Simulation summary

| Compound | System | Method | Remark | log10 k (s⁻¹) for barrier crossing from the adsorbed state, 800 °C | log10 k (s⁻¹) for barrier crossing from the adsorbed state, 1000 °C |
|---|---|---|---|---|---|
| Si(001)-(2×1):H with non-rebonded SB steps | reaction SiHCl(g) + H* → SiH2Cl* (insertion in a surface bond) at a surface Si atom at a step's edge, 4.73 nm² simulation cell | transition-state theory on ωB97M-V//r²SCAN+rVV10 | not checked against measurements | 11.3 | 11.5 |